Rh5IrGa6 in Immm
functional: DFT-r2SCAN
per-atom electron population of the occupied Ga(4p) states: 2.0
DOS-weighted average of E − EF over occupied Ga 4p states: -5.10 eV